Computed values

## Ca8Zn3Ag [P422]
r²SCAN results
V/N: 31 Å³/atom

## orthorhombic titanium aluminum boride Ti₃AlB₄ [Pmmm]
GGA-PBEsol results
V/N: 10 Å³/atom